With hybrid DFT (HSE06), we obtain for the Sc_{Si} defect in 3C-SiC (F-43m) (3C polytype, charge 0, spin 1/2, about C3v symmetry, nucleus: Si with 4 C at 1.88 to 1.89 Å, 3.3 Å from the atom with the most spin, mean of 3 alike) a net spin on the atom (in its Voronoi cell) of -0.001 electrons and a net p spin on the atom (in its PAW sphere) of -0.001 electrons. With DD-PBE0 on HSE06 geometries, we obtain for the C_{O}-C_{O} associate in ferroelectric orthorhombic HfO2 (charge -1, spin 1/2, on the O site with 4 Hf at a mean 2.18 Å and the O site with 4 Hf at a mean 2.18 Å, about C1 symmetry, nucleus: Hf with 6 O at 2.05 to 2.42 Å and 1 C at 2.52 Å, 2.52 Å from the atom with the most spin) (remark: the electron may be partly the host's own) a net spin on the atom (in its Voronoi cell) of 0.055 electrons. Calculations on the F_{N}-Fe_{Ga} associate in hexagonal GaN (charge +2, spin 5/2, about Cs symmetry, nucleus: Fe with 3 N at 1.91 to 1.92 Å and 1 F at 2.10 Å, part of the defect and with the most spin) with r²SCAN on HSE06 geometries yield a net spin on the atom (in its Voronoi cell) of 3.998 electrons. Calculations on the Tc_{Zr} defect in monoclinic ZrO2 (P21/c) (charge +2, spin 1/2, about C1 symmetry, nucleus: Zr with 7 O at 2.04 to 2.27 Å, 3.44 Å from the atom with the most spin) with hybrid DFT (HSE06) yield a net spin on the atom (in its Voronoi cell) of 0.005 electrons, a net s spin on the atom (in its PAW sphere) of 0.002 electrons, a net p spin on the atom (in its PAW sphere) of 0.001 electrons and a net d spin on the atom (in its PAW sphere) of 0.003 electrons. Calculations on the Ta_{Hf} defect in ZrHfO4 (Pc) (polar orthorhombic phase, Hf and Zr in alternate (001) planes, charge 0, spin 1/2, about C1 symmetry, nucleus: Ta with 7 O at 2.03 to 2.27 Å, part of the defect and with the most spin) with hybrid DFT (HSE06) yield a net spin on the atom (in its Voronoi cell) of 0.696 electrons, a net s spin on the atom (in its PAW sphere) of 0.082 electrons, a net p spin on the atom (in its PAW sphere) of 0.001 electrons, a net d spin on the atom (in its PAW sphere) of 0.693 electrons and a net f spin on the atom (in its PAW sphere) of 0.001 electrons. With hybrid DFT (HSE06), we obtain for the Mo_{i} defect in alpha-Al2O3 (R-3c) (charge +1, spin 1/2, about Ci symmetry, nucleus: Mo with 6 O at 2.12 to 2.14 Å and 2 Al at 2.26 Å, part of the defect and with the most spin) a net spin on the atom (in its Voronoi cell) of 0.763 electrons, a net s spin on the atom (in its PAW sphere) of 0.002 electrons, a net p spin on the atom (in its PAW sphere) of -0.001 electrons, a net d spin on the atom (in its PAW sphere) of 0.670 electrons and a net f spin on the atom (in its PAW sphere) of 0.001 electrons. With DD-PBE0 on HSE06 geometries, we obtain for the Au_{Si}-Se_{Si} associate in diamond cubic Si (Fd-3m) (charge +2, spin 1/2, about Cs symmetry, nucleus: Si with 3 Si at 2.32 to 2.38 Å and 1 Au at 2.43 Å, 4.04 Å from the atom with the most spin, mean of 2 alike) a net spin on the atom (in its Voronoi cell) of 0.071 electrons. Calculations on Co on Hf's site in HfSiO4 (I41/amd) (charge -2, spin 3/2, about Cs symmetry, nucleus: O with 1 Si at 1.61 Å, 1 Hf at 2.16 Å and 1 Co at 2.19 Å, 2.19 Å from the atom with the most spin) with r²SCAN on HSE06 geometries yield a net spin on the atom (in its Voronoi cell) of 0.024 electrons. With PBEsol on HSE06 geometries, we obtain for the Pb_{Si} defect in β-Si3N4 (P63/m) (charge -1, spin 1/2, about Cs symmetry, nucleus: Pb with 4 N at 2.12 to 2.15 Å, part of the defect and with the most spin) (remark: this charge is never the stable one) a net spin on the atom (in its Voronoi cell) of 0.274 electrons. Calculations on Tc on Ti's site in rutile TiO2 (P42/mnm) (charge -2, spin 3/2, about Cs symmetry, nucleus: Ti with 6 O at 2.00 to 2.03 Å, 3.58 Å from the atom with the most spin) with DD-PBE0 on HSE06 geometries (remark: this charge is never the stable one) yield a net spin on the atom (in its Voronoi cell) of 0.609 electrons. Calculations on Fe on La's site in hexagonal La2O3 (P-3m1) (charge 0, spin 5/2, about C3v symmetry, nucleus: Fe with 4 O at 1.90 to 1.93 Å, part of the defect and with the most spin) with hybrid DFT (HSE06) yield a net spin on the atom (in its Voronoi cell) of 4.191 electrons, a net s spin on the atom (in its PAW sphere) of 0.018 electrons, a net p spin on the atom (in its PAW sphere) of 0.057 electrons and a net d spin on the atom (in its PAW sphere) of 4.036 electrons. With hybrid DFT (HSE06), we obtain for the Mo_{C} defect in diamond (C) (charge 0, spin 1, about Td symmetry, nucleus: Mo with 12 C at 1.86 to 2.59 Å, part of the defect and with the most spin) a net spin on the atom (in its Voronoi cell) of 1.474 electrons, a net s spin on the atom (in its PAW sphere) of 0.010 electrons, a net p spin on the atom (in its PAW sphere) of -0.008 electrons and a net d spin on the atom (in its PAW sphere) of 1.367 electrons.